Crystal & Symmetry & System & Functional & Remark & Result \\
\hline
MnCo5Sb & P4/mmm & - & PBEsol+SOC & doubtful: the cells may be in different spin or electronic states, so their differences needn't come from the stated change & net magnetization 0.02 Bohr magnetons per atom \\
KRbLaYTe3S & Pm & - & DFT (LDA) & - & volume 33.5 Å^3/atom \\
CsScCdBr6 & P312 & in the unit cell of CsScCdCl6 & DFT (r2SCAN) & - & average distance from each atom to its closest neighbor 2.711 Å; mean Br-site bond distance (CN = 2) 2.666 Å \\
KIrS2 & P-3m1 & - & DFT (LDA) & - & ΔHf -0.96 eV atom⁻¹ \\
Cd2La2CuAgP4 & Cm & in the unit cell of Mg2La2CuAgP4 & DFT (r2SCAN) & - & min. optical phonon freq. at Γ (imag. as negative) 65.97 cm^-1 \\
Pt2Zn2Sn & P-3m1 & - & DFT-PBEsol & - & ΔHf -0.37 eV atom⁻¹ \\
AlZrSiN & P63mc & on the lattice of AlTiSiN & PBEsol+SOC & doubtful: the average over energy may be far from the value at the Fermi level itself, and can even change the other way & density of states within about 0.2 eV of the Fermi energy 0.527 states/eV per atom \\
Cs3In2I5 & C2/m & - & GW (G0W0 from PBEsol) & - & calculated E_gap 3.36 eV \\
Ca2Ge4AsP3 & Pm & +4.5% shear deformation between [010] and [001] & SOGGA & - & density of states within about 0.2 eV of the Fermi energy 0.094 states/eV per atom \\
KLiPdF6 & P312 & - & hybrid DFT (HSE06) & doubtful & electron effective mass 8.88 mₑ \\
Li2S & Pnma & -1% biaxial strain in the (100) plane & DD-r²SCANH & - & calculated E_gap 5.96 eV \\
Mg2Cd4ZnSe7 & R3m & - & DFT-PBEsol & - & min. optical phonon freq. at Γ (imag. as negative) 20.06 cm^-1; average lattice thermal conductivity at room temperature 4.634 W/(m K); lattice thermal conductivity perpendicular to the c axis at room temperature 5.009 W/(m K); lattice thermal conductivity parallel to c (300 K) 3.884 W/(m K); Tr(κL)/3 at room temperature with zero isotopic mass variance 4.748 W/(m K) \\
LiIn3Sb2Te2 & P-4m2 & - & DFT-PBEsol & - & volume 33.4 Å^3/atom \\
LaPtAs & I4_1md & - & OFR2 & - & volume 22.2 Å^3/atom \\
Y2Ga2Se & R-3m & - & PET-OMat-S (machine-learned potential) & without LO-TO splitting & highest-frequency Γ mode without LO–TO splitting 255 cm^-1 \\
BaPbBO3Br & P3 & -1.2% biaxial strain in the (0001) plane & hybrid DFT (HSE06) & - & calculated E_gap 5.18 eV \\
TaPtCuZn & F-43m & - & DFT-PBEsol & doubtful: two programs disagree under PBEsol & polarization-averaged intraband plasma energy 1.998 eV \\
CrFe4Ni & F-43m & - & PET-OMat-S (machine-learned potential) & - & isotropic aggregate VP 5.778 km s⁻¹; isotropic aggregate VS 3.509 km s⁻¹; θD from elastic constants 508.4 K \\
RuNi2Cu & P-6m2 & -2.25% [1-100] uniaxial strain & DFT-PBEsol & - & volume 11.4 Å^3/atom \\
GeSc2Se4 & R3m & - & vdW-DF3-opt2 & - & ΔHf -1.27 eV atom⁻¹ \\
CaIn3 & Fm-3m & - & MS-B86bl & doubtful & density of states within about 0.2 eV of the Fermi energy 0.562 states/eV per atom; average Fermi velocity 9.025 10⁵ m/s \\
YZnGa & P63mc & - & PET-OMAD-S (machine-learned potential) & - & ΔHf -0.64 eV atom⁻¹ \\
Al5P3As2 & Imm2 & - & DFT (LDA) & - & ΔHf -0.58 eV atom⁻¹ \\
LiCd2InTeSe3 & Cm & - & hybrid DFT (HSE06) & - & ΔHf -0.83 eV atom⁻¹ \\